At the r²SCAN level, InLi₃P₂ in No. 122 (remark: without LO-TO splitting) shows a highest zone-center phonon frequency of 417 cm⁻¹.
At the r²SCAN level, ClFOPb₂ in No. 67 (remark: without LO-TO splitting) shows a highest zone-center phonon frequency of 453 cm⁻¹.